Q: What does DFT-LDA give for a parallel-stacked heterobilayer of HfS$_{2}$ on ZrS$_{2}$ switched from AbC AbC to AbC BcA by interlayer sliding (site letters run upward, cations lowercase and anions uppercase, layers constrained to equal in-plane lattice constants) (remark: not checked against measurements)?
A: The peak interlayer shear stress (out of AbC AbC stacking) is 602 MPa.